Relaxed structures from a DFT study of these cases:
- an O vacancy with added 2 F near the interface of SiO2 on Si0.5Ge0.5(001) strained to Si
- an O vacancy near the interface of SiO2 on Si0.5Ge0.5(001) strained to Si

They can include metastable forms and reference structures, such as a clean host or a free molecule. Learned potentials proposed many of the starting structures, and made any amorphous part.

A periodic cell (F2Ge44H6O68Si89, charge +2), relaxed in r2SCAN:
209
Lattice="10.8886 0 0 0 10.8886 0 0.5626 0.159 30.5215" pbc="T T T"
O 2.858 8.168 0.138
O 8.379 2.673 0.254
Si 4.393 4.149 0.597
Si 1.687 7.086 0.556
Si 3.936 9.327 0.599
Si 1.309 1.227 0.667
Si 7.285 1.541 0.736
Si 7.49 7.34 0.727
Si 9.128 9.101 0.708
Si 9.456 3.786 0.815
Si 2.805 5.401 1.86
Ge 0.127 8.233 1.943
Ge 5.62 8.226 1.922
Ge 5.712 2.796 2.027
Si 8.311 5.498 1.979
Si 2.811 10.884 1.985
Si 8.288 10.819 2.105
Ge 0.123 2.634 2.152
Ge 4.219 1.389 3.334
Ge 4.209 6.769 3.281
Si 1.537 4.085 3.369
Si 7.019 4.155 3.435
Ge 9.714 6.793 3.403
Si 1.49 9.552 3.392
Ge 9.634 1.271 3.525
Si 6.881 9.55 3.455
Si 2.878 8.178 4.735
Si 2.889 2.764 4.782
Si 8.323 2.766 4.843
Ge 0.175 5.397 4.835
Ge 5.566 5.44 4.816
Si 8.308 8.19 4.787
Ge 0.153 10.807 4.914
Ge 5.535 10.899 4.852
Ge 1.552 1.376 6.205
Ge 6.966 1.389 6.22
Si 4.207 4.086 6.205
Si 9.67 4.07 6.232
Ge 1.571 6.813 6.191
Ge 6.979 6.819 6.206
Si 4.162 9.515 6.195
Si 9.619 9.488 6.247
Ge 5.591 2.772 7.649
Si 2.883 5.424 7.631
Si 8.311 5.408 7.621
Ge 0.157 8.168 7.636
Ge 5.577 8.212 7.629
Si 2.852 10.854 7.63
Si 8.297 10.87 7.636
Ge 0.161 2.741 7.66
Ge 4.195 1.359 9.004
Si 1.565 4.079 9.025
Si 6.99 4.091 9.043
Ge 4.209 6.807 9.043
Ge 9.659 6.77 9.019
Si 1.518 9.527 9.032
Si 6.956 9.55 9.029
Ge 9.637 1.352 9.05
Si 2.898 2.748 10.448
Ge 11.062 5.388 10.444
Si 8.304 8.175 10.392
Si 8.306 2.749 10.482
Ge 5.609 5.418 10.472
Si 2.861 8.205 10.458
Ge 11.03 10.848 10.476
Ge 5.57 10.893 10.454
Ge 1.574 1.356 11.836
Ge 1.549 6.783 11.849
Ge 7.009 6.822 11.848
Si 9.603 9.484 11.809
Si 4.187 9.562 11.844
Ge 6.914 1.406 11.888
Si 4.237 4.064 11.863
Si 9.694 4.064 11.85
Si 8.378 5.431 13.24
Ge 10.966 8.128 13.226
Ge 5.592 8.234 13.225
Si 8.228 10.797 13.188
Ge 11.081 2.719 13.271
Si 2.924 5.41 13.263
Si 2.882 10.887 13.31
Ge 5.56 2.795 13.408
Ge 9.633 1.229 14.5
Si 1.48 9.459 14.549
Ge 4.264 6.837 14.646
Si 1.577 4.104 14.651
Si 7.09 4.176 14.691
Ge 9.627 6.792 14.748
Si 6.925 9.53 14.688
Ge 4.136 1.372 14.836
Si 8.409 2.643 15.95
Si 10.962 10.722 15.889
Si 2.82 8.189 15.971
Ge 11.092 5.393 16.088
Ge 5.873 5.758 16.108
Si 8.27 8.23 16.117
Si 2.934 2.998 16.25
Ge 5.638 10.877 16.201
O 1.07 0.939 16.574
F 5.744 2.812 16.657
Si 4.771 4.043 17.159
Si 10.056 3.622 17.255
Si 1.725 6.673 17.37
Si 3.999 9.599 17.378
Si 9.457 9.749 17.405
Si 7.352 1.178 17.462
O 2.233 2.726 17.743
Si 0.764 2.016 17.758
Ge 6.962 7.169 17.831
F 2.908 5.718 17.92
O 8.445 10.93 17.918
H 3.071 10.56 18.04
H 9.597 4.051 18.582
O 5.11 3.986 18.744
O 1.073 7.299 18.705
O 6.937 1.986 18.823
O 9.954 8.981 18.759
Si 5.341 8.552 18.931
O 11.198 1.169 19.049
Si 6.416 3.364 19.504
O 7.622 4.457 19.534
O 9.616 6.424 19.516
Si 10.621 7.704 19.51
Si 8.045 6.018 19.731
O 5.923 9.858 19.751
O 4.748 7.521 20.058
Si 10.944 1.234 20.651
O 9.358 1.185 21.017
O 5.917 3.056 20.983
O 11.062 8.155 20.989
O 0.715 2.615 21.125
O 7.761 6.367 21.295
Si 5.655 10.402 21.268
O 0.737 10.788 21.281
O 4.657 0.776 21.356
O 3.298 2.984 21.531
Si 4.563 7.659 21.674
Si 4.734 2.33 21.811
O 1.607 4.975 21.886
Si 10.969 9.461 21.949
O 7.068 10.879 21.854
O 3.033 7.284 22.018
Si 8.615 0.271 22.145
Si 1.807 3.357 22.052
O 4.965 9.178 22.083
O 9.392 9.741 22.206
O 5.509 6.639 22.482
Si 7.012 6.111 22.721
Si 2.328 6.074 22.83
O 7.011 4.549 23.167
O 5.205 2.531 23.349
O 0.831 9.173 23.339
O 1.514 2.826 23.547
O 8.73 1.022 23.562
O 3.476 5.247 23.618
O 1.332 6.674 23.945
O 7.67 6.982 23.914
Si 6.22 3.516 24.149
H 1.981 3.213 24.295
Si 0.669 8.043 24.482
O 10.012 7.745 24.743
Si 8.094 1.226 25.023
O 7.214 2.585 25.017
O 5.362 4.414 25.191
Si 3.924 5.135 25.154
Si 8.585 7.224 25.223
O 7.2 10.806 25.419
O 2.766 4.196 25.807
O 4.016 6.59 25.839
O 1.341 8.553 25.846
O 8.734 5.813 26.026
O 9.327 1.425 26.053
O 7.977 8.369 26.205
O 5.452 8.833 26.191
H 2.788 10.589 26.305
Si 6.895 9.556 26.409
O 0.776 2.674 26.656
Si 4.553 7.68 26.907
Si 2.147 9.43 26.934
Si 2.052 3.556 27.099
Si 10.174 2.236 27.15
O 9.389 3.616 27.51
Si 8.986 5.191 27.494
O 3.283 8.438 27.574
O 3.137 2.614 27.84
O 5.299 4.173 27.922
O 6.926 10.174 27.919
O 5.429 6.857 28.013
O 1.645 4.772 28.078
O 1.124 9.966 28.079
O 10.196 6.045 28.199
O 5.414 1.476 28.251
O 7.623 5.358 28.348
O 10.376 1.206 28.401
Si 4.585 2.837 28.506
Si 6.037 5.469 28.579
Si 6.177 0.243 28.973
Si 0.603 5.539 29.029
Si 11.027 10.766 29.068
O 9.903 9.741 29.663
O 1.425 6.733 29.76
H 7.751 7.266 29.822
O 5.107 10.236 29.81
O 7.267 0.908 29.967
O 4.423 3.136 30.102
O 10.943 4.486 30.123
H 2.424 2.256 30.155
O 5.76 5.402 30.194
O 0.92 0.299 30.428

A periodic cell (F2Ge44H6O68Si89, charge +2), relaxed in r2SCAN:
209
Lattice="10.8886 0 0 0 10.8886 0 0.5626 0.159 30.5215" pbc="T T T"
O 2.863 8.174 0.126
O 8.378 2.676 0.259
Si 4.419 4.155 0.634
Si 1.691 7.103 0.578
Si 3.939 9.336 0.6
Si 1.314 1.265 0.711
Si 9.144 9.107 0.742
Si 7.291 1.545 0.769
Si 9.439 3.796 0.841
Si 7.502 7.356 0.753
Si 2.803 5.406 1.854
Ge 5.619 8.242 1.926
Si 8.302 5.505 1.999
Ge 0.141 8.242 1.966
Si 2.811 10.887 1.989
Ge 5.728 2.804 2.058
Si 8.29 10.826 2.12
Ge 0.105 2.656 2.177
Ge 4.216 1.393 3.346
Ge 4.205 6.776 3.29
Si 1.534 4.101 3.384
Ge 9.711 6.799 3.42
Si 1.493 9.565 3.424
Si 7.019 4.167 3.478
Si 6.875 9.56 3.47
Ge 9.626 1.278 3.554
Si 2.874 8.181 4.734
Si 2.882 2.771 4.77
Ge 0.166 5.402 4.841
Ge 5.544 5.445 4.826
Si 8.3 8.197 4.779
Si 8.32 2.77 4.856
Ge 0.144 10.819 4.927
Ge 5.524 10.9 4.856
Ge 1.551 1.394 6.215
Ge 6.954 1.393 6.232
Si 4.178 4.084 6.22
Ge 1.562 6.817 6.201
Ge 6.97 6.832 6.209
Si 4.153 9.514 6.208
Si 9.662 4.077 6.25
Si 9.601 9.491 6.255
Ge 5.565 2.77 7.631
Si 2.851 5.415 7.631
Si 8.291 5.416 7.607
Ge 5.574 8.218 7.622
Ge 11.023 8.169 7.618
Si 2.833 10.856 7.614
Si 8.274 10.864 7.631
Ge 0.157 2.753 7.655
Ge 4.18 1.349 9.007
Ge 9.626 1.352 9.034
Si 6.957 4.097 9.02
Ge 4.194 6.803 9.029
Ge 9.64 6.775 9.021
Si 1.493 9.527 9.014
Si 1.535 4.082 9.06
Si 6.944 9.545 9.052
Si 2.873 2.723 10.438
Si 8.274 2.755 10.414
Ge 5.587 5.416 10.447
Si 2.838 8.201 10.403
Si 8.296 8.172 10.399
Ge 10.999 10.83 10.444
Ge 11.017 5.402 10.457
Ge 5.547 10.884 10.451
Ge 1.536 1.321 11.83
Si 4.206 4.065 11.837
Si 9.598 4.074 11.822
Ge 1.52 6.829 11.838
Si 4.143 9.535 11.823
Si 9.586 9.496 11.823
Ge 6.93 1.402 11.856
Ge 6.984 6.809 11.852
Ge 10.962 2.683 13.155
Si 2.881 5.416 13.198
Ge 5.57 8.235 13.189
Ge 10.963 8.176 13.244
Si 8.218 10.815 13.193
Ge 5.567 2.793 13.333
Si 8.322 5.43 13.278
Si 2.815 10.805 13.291
Ge 9.621 1.234 14.541
Si 1.413 4.101 14.472
Ge 4.255 6.798 14.617
Ge 4.212 1.267 14.692
Si 7.049 4.097 14.74
Ge 9.616 6.821 14.745
Si 1.464 9.428 14.683
Si 6.883 9.546 14.657
Si 2.892 2.889 15.779
Si 8.387 2.635 16.007
Ge 11.095 5.394 16.049
Ge 5.987 5.824 16.032
Si 2.833 8.06 16.034
Si 11.012 10.841 15.975
F 4.022 4.065 16.07
Si 8.241 8.276 16.073
Ge 5.59 10.86 16.195
O 1.156 1.132 16.616
Si 10.026 3.699 17.299
Si 1.847 6.426 17.425
Si 3.933 9.592 17.378
Si 9.409 9.835 17.441
Si 7.222 1.216 17.452
O 2.435 3.013 17.53
Si 0.846 2.217 17.791
Ge 6.897 7.234 17.831
O 8.341 0.101 17.985
H 2.959 10.539 17.993
Si 3.141 4.482 18.296
O 4.733 4.208 18.508
O 6.518 2.152 18.608
H 9.569 4.087 18.643
O 1.077 7.108 18.701
O 9.995 8.949 18.689
Si 5.268 8.585 18.939
O 0.582 1.425 19.154
Si 6.032 3.54 19.311
O 7.299 4.564 19.353
O 9.535 6.402 19.421
Si 10.617 7.628 19.437
F 2.381 4.298 19.671
Si 7.95 6.047 19.67
O 5.92 9.853 19.749
O 4.699 7.519 20.05
Si 10.959 1.247 20.708
O 5.506 3.252 20.785
O 9.344 1.104 20.905
O 11.053 8.094 20.912
O 0.72 10.733 21.203
O 4.665 0.807 21.274
O 7.757 6.326 21.252
Si 5.633 10.411 21.259
O 0.55 2.583 21.433
Si 4.538 7.657 21.682
Si 4.638 2.338 21.809
O 3.119 2.817 21.823
O 7.053 10.868 21.843
Si 10.951 9.398 21.876
O 3.029 7.206 22.022
Si 8.617 0.22 22.087
O 1.522 4.934 22.125
O 4.895 9.2 22.054
O 9.368 9.674 22.106
Si 1.666 3.317 22.337
O 5.543 6.686 22.469
Si 7.035 6.122 22.708
Si 2.355 6.051 22.947
O 7.02 4.556 23.123
O 5.346 2.487 23.245
O 0.814 9.126 23.262
O 8.8 0.955 23.502
O 3.543 5.22 23.661
O 1.354 2.846 23.839
O 7.73 6.982 23.88
Si 6.289 3.484 24.112
O 1.46 6.733 24.091
Si 0.7 8.095 24.507
H 1.842 3.246 24.567
O 10.055 7.728 24.754
O 7.32 2.565 24.936
Si 8.187 1.198 24.98
O 5.403 4.308 25.183
Si 3.997 5.095 25.202
Si 8.617 7.216 25.222
O 7.275 10.801 25.406
O 4.153 6.562 25.839
O 1.339 8.75 25.812
O 2.81 4.217 25.878
O 9.432 1.426 25.98
O 8.735 5.801 26.013
O 8.003 8.366 26.189
O 5.487 8.854 26.21
Si 6.938 9.568 26.42
H 2.896 10.649 26.425
O 0.819 2.705 26.72
Si 4.604 7.681 26.923
Si 2.193 9.485 26.973
Si 10.206 2.232 27.144
Si 2.098 3.571 27.181
O 9.376 3.593 27.474
Si 9.004 5.176 27.486
O 3.283 8.397 27.531
O 3.183 2.608 27.881
O 5.317 4.198 27.936
O 6.971 10.195 27.92
O 5.469 6.881 28.048
O 10.239 6.019 28.15
O 1.172 9.981 28.13
O 5.469 1.49 28.247
O 1.705 4.781 28.163
O 7.651 5.362 28.35
O 10.365 1.18 28.374
Si 4.638 2.843 28.535
Si 6.067 5.482 28.613
Si 6.204 0.246 28.99
Si 0.61 5.551 29.061
Si 11.04 10.778 29.096
O 9.931 9.743 29.689
O 1.395 6.766 29.787
H 7.773 7.281 29.844
O 5.114 10.232 29.793
O 7.276 0.9 30
O 4.487 3.129 30.126
O 10.908 4.506 30.133
H 2.455 2.311 30.225
O 5.793 5.405 30.221
O 0.916 0.367 30.437

A periodic cell (F2Ge44H6O68Si89, charge +1, net moment 1 μB), relaxed in r2SCAN:
209
Lattice="10.8886 0 0 0 10.8886 0 0.5626 0.159 30.5215" pbc="T T T"
O 2.852 8.169 0.134
O 8.371 2.677 0.25
Si 4.385 4.154 0.612
Si 1.681 7.092 0.569
Si 3.927 9.329 0.61
Si 1.304 1.238 0.683
Si 7.276 1.549 0.747
Si 7.486 7.351 0.737
Si 9.124 9.108 0.722
Si 9.444 3.79 0.823
Si 2.794 5.404 1.861
Ge 0.124 8.239 1.948
Ge 5.613 8.233 1.927
Ge 5.708 2.805 2.033
Si 8.303 5.503 1.98
Si 2.803 10.887 1.989
Si 8.276 10.826 2.106
Ge 0.108 2.641 2.159
Ge 4.211 1.394 3.341
Ge 4.2 6.773 3.288
Si 1.528 4.09 3.378
Si 7.013 4.164 3.447
Ge 9.705 6.798 3.409
Si 1.482 9.558 3.405
Ge 9.621 1.274 3.536
Si 6.872 9.557 3.464
Si 2.87 8.183 4.732
Si 2.882 2.77 4.78
Si 8.316 2.772 4.841
Ge 0.166 5.404 4.837
Ge 5.556 5.444 4.817
Si 8.3 8.197 4.785
Ge 0.143 10.814 4.917
Ge 5.526 10.904 4.855
Ge 1.544 1.386 6.209
Ge 6.958 1.398 6.224
Si 4.197 4.09 6.212
Si 9.66 4.074 6.238
Ge 1.563 6.822 6.194
Ge 6.97 6.828 6.209
Si 4.151 9.518 6.2
Si 9.609 9.492 6.252
Ge 5.583 2.777 7.646
Si 2.872 5.43 7.624
Si 8.299 5.413 7.615
Ge 0.147 8.175 7.632
Ge 5.57 8.219 7.625
Si 2.84 10.86 7.623
Si 8.287 10.875 7.63
Ge 0.153 2.749 7.657
Ge 4.185 1.362 9.003
Ge 9.627 1.356 9.049
Si 1.556 4.087 9.027
Si 6.981 4.098 9.045
Ge 4.199 6.812 9.042
Ge 9.649 6.773 9.017
Si 1.507 9.535 9.033
Si 6.948 9.558 9.031
Si 2.89 2.754 10.435
Ge 11.05 5.393 10.436
Si 2.853 8.212 10.445
Si 8.297 8.182 10.381
Ge 5.56 10.897 10.447
Si 8.298 2.756 10.471
Ge 5.597 5.423 10.463
Ge 11.019 10.854 10.469
Ge 1.565 1.365 11.831
Si 9.684 4.07 11.848
Ge 1.538 6.792 11.841
Ge 6.999 6.829 11.841
Si 9.591 9.491 11.805
Si 4.176 9.566 11.84
Ge 6.905 1.412 11.883
Si 4.225 4.069 11.858
Si 2.911 5.417 13.247
Si 8.367 5.438 13.225
Ge 10.957 8.136 13.212
Ge 5.583 8.239 13.21
Si 8.217 10.803 13.179
Ge 11.073 2.727 13.256
Si 2.871 10.893 13.295
Ge 5.55 2.801 13.394
Ge 9.625 1.234 14.491
Si 1.469 9.466 14.541
Si 1.566 4.112 14.642
Ge 4.254 6.842 14.633
Si 7.081 4.181 14.68
Ge 9.616 6.8 14.737
Si 6.911 9.534 14.68
Ge 4.125 1.377 14.827
Si 8.396 2.648 15.932
Si 10.951 10.726 15.877
Si 2.81 8.193 15.955
Ge 11.079 5.4 16.073
Ge 5.861 5.76 16.091
Si 8.259 8.235 16.102
Si 2.923 3.003 16.231
Ge 5.625 10.882 16.187
O 1.061 0.933 16.579
F 5.734 2.817 16.657
Si 4.757 4.05 17.143
Si 10.044 3.627 17.238
Si 7.34 1.185 17.445
Si 1.712 6.679 17.352
Si 3.986 9.602 17.367
Si 9.442 9.755 17.387
Si 0.754 2.026 17.745
O 2.223 2.735 17.73
Ge 6.947 7.175 17.816
F 2.891 5.727 17.916
O 8.433 10.937 17.909
H 3.058 10.558 18.036
H 9.583 4.053 18.566
O 5.096 3.994 18.733
O 1.058 7.307 18.689
O 6.926 1.992 18.813
O 9.937 8.991 18.75
Si 5.328 8.555 18.917
O 11.193 1.191 19.05
Si 6.402 3.37 19.487
O 7.608 4.464 19.531
O 9.603 6.431 19.511
Si 10.607 7.712 19.491
Si 8.028 6.029 19.715
O 5.914 9.857 19.747
O 4.737 7.527 20.055
Si 10.932 1.244 20.646
O 9.345 1.192 21.014
O 5.902 3.063 20.97
O 11.052 8.161 20.974
O 0.697 2.62 21.143
O 4.646 0.78 21.349
O 7.749 6.375 21.286
Si 5.644 10.405 21.259
O 0.722 10.795 21.275
O 3.285 2.986 21.532
Si 4.555 7.665 21.667
Si 4.725 2.335 21.799
O 1.597 4.98 21.892
Si 10.955 9.464 21.933
O 7.055 10.885 21.852
O 3.025 7.288 22.018
Si 8.602 0.274 22.138
Si 1.797 3.361 22.059
O 4.953 9.185 22.08
O 9.377 9.742 22.193
O 5.501 6.648 22.481
Si 7.005 6.119 22.712
Si 2.321 6.08 22.831
O 7.001 4.556 23.16
O 5.199 2.536 23.338
O 0.815 9.176 23.326
O 8.722 1.016 23.559
O 1.513 2.835 23.557
O 3.466 5.252 23.621
O 1.324 6.683 23.944
O 7.666 6.985 23.909
Si 6.211 3.521 24.14
H 1.976 3.229 24.303
Si 0.659 8.053 24.477
O 10.003 7.753 24.744
Si 8.089 1.23 25.02
O 7.208 2.589 25.005
O 5.354 4.414 25.186
Si 3.918 5.139 25.157
Si 8.575 7.23 25.222
O 7.192 10.814 25.423
O 2.758 4.205 25.812
O 4.015 6.597 25.835
O 1.336 8.572 25.833
O 9.324 1.437 26.044
O 8.727 5.822 26.027
O 7.966 8.377 26.201
O 5.442 8.841 26.196
H 2.787 10.596 26.315
Si 6.885 9.565 26.416
O 0.769 2.684 26.66
Si 4.545 7.684 26.911
Si 2.137 9.438 26.936
Si 2.045 3.565 27.108
Si 10.167 2.243 27.151
O 9.377 3.622 27.503
Si 8.979 5.199 27.498
O 3.268 8.437 27.569
O 3.131 2.622 27.842
O 5.293 4.177 27.921
O 6.918 10.183 27.923
O 5.421 6.86 28.011
O 1.638 4.782 28.082
O 1.107 9.971 28.072
O 5.403 1.478 28.25
O 10.192 6.049 28.196
O 7.614 5.365 28.346
O 10.364 1.207 28.393
Si 4.58 2.841 28.514
Si 6.028 5.472 28.587
Si 6.167 0.248 28.985
Si 0.594 5.545 29.04
Si 11.019 10.773 29.074
O 9.899 9.751 29.671
O 1.414 6.739 29.767
H 7.746 7.282 29.829
O 5.097 10.237 29.812
O 7.256 0.921 29.97
O 4.423 3.142 30.105
O 10.928 4.485 30.119
H 2.424 2.276 30.181
O 5.75 5.407 30.197
O 0.926 0.317 30.416

A periodic cell (F2Ge44H6O68Si89, charge +1, net moment 1 μB), relaxed in r2SCAN:
209
Lattice="10.8886 0 0 0 10.8886 0 0.5626 0.159 30.5215" pbc="T T T"
O 2.831 8.181 0.143
O 8.348 2.686 0.255
Si 4.366 4.158 0.611
Si 1.663 7.099 0.576
Si 3.904 9.342 0.62
Si 1.285 1.251 0.69
Si 7.464 7.365 0.746
Si 9.105 9.12 0.729
Si 7.254 1.556 0.752
Si 9.422 3.801 0.827
Si 2.776 5.413 1.867
Ge 5.59 8.248 1.939
Si 2.78 0.012 2.001
Ge 5.684 2.812 2.039
Si 8.28 5.514 1.987
Ge 0.103 8.248 1.955
Si 8.255 10.838 2.116
Ge 0.083 2.651 2.168
Ge 4.176 6.786 3.3
Ge 4.187 1.408 3.354
Si 1.505 4.103 3.387
Ge 9.679 6.811 3.417
Si 1.457 9.572 3.414
Ge 9.595 1.288 3.549
Si 6.986 4.176 3.455
Si 6.85 9.572 3.477
Si 2.844 8.199 4.745
Si 2.858 2.786 4.794
Ge 0.14 5.418 4.847
Ge 5.53 5.457 4.831
Si 8.277 8.21 4.798
Ge 5.503 0.032 4.87
Si 8.288 2.787 4.855
Ge 0.119 10.828 4.929
Ge 1.519 1.401 6.223
Ge 6.932 1.416 6.244
Si 4.168 4.108 6.232
Ge 1.531 6.842 6.206
Ge 6.944 6.843 6.222
Si 4.125 9.537 6.214
Si 9.633 4.093 6.251
Si 9.585 9.506 6.267
Si 8.273 5.431 7.633
Si 2.836 5.451 7.639
Ge 5.543 8.236 7.638
Si 2.815 10.88 7.642
Si 8.263 10.889 7.646
Ge 5.557 2.797 7.669
Ge 11.015 2.766 7.67
Ge 11.009 8.194 7.656
Ge 4.154 1.387 9.028
Si 1.516 4.113 9.045
Ge 9.615 6.795 9.042
Si 6.92 9.574 9.046
Ge 9.603 1.372 9.064
Si 6.957 4.119 9.071
Ge 4.164 6.836 9.053
Si 1.483 9.558 9.056
Si 8.259 8.199 10.41
Si 2.857 2.79 10.455
Si 8.277 2.766 10.493
Ge 5.558 5.448 10.475
Ge 11.004 5.407 10.465
Si 2.83 8.238 10.47
Ge 5.538 10.919 10.462
Ge 10.998 10.882 10.493
Ge 1.512 6.804 11.848
Si 9.558 9.522 11.818
Ge 1.535 1.413 11.857
Ge 6.881 1.429 11.908
Si 4.195 4.102 11.886
Si 9.645 4.075 11.891
Ge 6.942 6.849 11.867
Si 4.161 9.597 11.866
Si 8.257 5.403 13.243
Ge 10.924 8.152 13.197
Si 8.195 10.833 13.214
Si 2.877 0.073 13.303
Ge 11.062 2.764 13.321
Si 2.886 5.453 13.277
Ge 5.555 8.278 13.261
Ge 5.52 2.82 13.416
Ge 9.569 1.291 14.543
Si 1.447 9.533 14.468
Si 1.6 4.132 14.708
Ge 9.536 6.788 14.65
Ge 4.209 6.887 14.678
Si 6.889 9.582 14.734
Si 6.972 4.183 14.78
Ge 4.138 1.433 14.892
Si 10.947 10.742 15.835
Si 2.756 8.312 15.925
Si 8.315 2.673 16.025
Ge 10.976 5.428 15.996
Si 8.238 8.187 16.066
Ge 5.742 5.742 16.178
Si 3.011 3.044 16.337
Ge 5.614 10.948 16.275
O 1.062 0.908 16.588
Si 10.05 3.645 17.233
Si 1.552 6.793 17.208
Si 9.508 9.645 17.306
Si 3.969 9.625 17.406
Si 7.415 1.114 17.547
Si 4.597 4.269 17.526
F 2.73 5.741 17.5
Si 0.746 2.017 17.732
O 2.229 2.691 17.778
Ge 6.96 7.146 17.81
O 8.474 10.799 17.793
O 5.817 3.27 17.975
H 3.068 10.556 18.144
H 9.703 4.083 18.591
O 1.09 7.237 18.691
O 10.003 8.935 18.693
Si 5.355 8.538 18.904
O 11.121 1.21 19.032
F 4.191 4.765 18.995
O 7.362 1.745 19.069
Si 6.663 3.177 19.364
O 7.699 4.415 19.531
O 9.622 6.411 19.525
Si 10.643 7.674 19.484
Si 8.05 5.998 19.7
O 5.978 9.831 19.725
O 4.741 7.536 20.047
Si 10.9 1.256 20.635
O 5.754 3.142 20.674
O 11.09 8.153 20.955
O 9.332 1.205 21.055
O 0.661 2.64 21.117
O 4.662 0.806 21.191
O 7.721 6.384 21.249
Si 5.649 10.419 21.21
O 0.705 10.803 21.243
O 3.237 2.983 21.462
Si 4.703 2.368 21.624
Si 4.542 7.695 21.653
O 1.575 4.999 21.869
Si 10.947 9.464 21.896
O 7.031 10.903 21.87
Si 1.77 3.378 22.022
O 3.015 7.306 22.003
O 4.913 9.23 22.039
Si 8.592 0.243 22.137
O 9.354 9.703 22.11
O 5.497 6.706 22.493
Si 6.995 6.145 22.685
Si 2.302 6.098 22.808
O 5.25 2.551 23.139
O 6.988 4.575 23.101
O 0.779 9.2 23.307
O 1.502 2.847 23.522
O 8.757 0.912 23.589
O 3.443 5.261 23.596
O 1.307 6.707 23.92
O 7.681 6.984 23.888
Si 6.199 3.504 24.04
H 1.949 3.251 24.272
Si 0.645 8.077 24.46
O 9.996 7.772 24.76
O 7.192 2.563 24.897
Si 8.07 1.209 25.009
O 5.313 4.336 25.113
Si 3.905 5.117 25.125
Si 8.565 7.237 25.217
O 7.151 10.82 25.441
O 2.732 4.21 25.795
O 4.045 6.562 25.823
O 1.339 8.605 25.803
O 8.714 5.83 26.027
O 9.278 1.457 26.056
O 7.936 8.377 26.191
O 5.413 8.839 26.201
Si 6.855 9.562 26.424
H 2.806 10.599 26.359
O 0.748 2.688 26.65
Si 4.529 7.666 26.905
Si 2.13 9.435 26.939
Si 2.025 3.571 27.096
Si 10.146 2.251 27.15
O 9.368 3.635 27.51
Si 8.968 5.211 27.499
O 3.237 8.398 27.558
O 3.117 2.633 27.83
O 5.286 4.182 27.91
O 6.89 10.173 27.935
O 5.407 6.862 28.018
O 1.616 4.784 28.077
O 1.087 9.958 28.072
O 5.386 1.482 28.248
O 10.18 6.063 28.198
O 7.603 5.375 28.348
O 10.354 1.209 28.386
Si 4.566 2.849 28.505
Si 6.016 5.474 28.588
Si 6.145 0.253 28.989
Si 0.579 5.55 29.041
Si 11.008 10.776 29.071
O 9.884 9.764 29.68
O 1.403 6.739 29.772
H 7.721 7.294 29.84
O 5.07 10.252 29.822
O 7.235 0.926 29.974
O 4.406 3.152 30.096
O 10.906 4.493 30.122
H 2.409 2.302 30.2
O 5.737 5.407 30.197
O 0.925 0.327 30.405
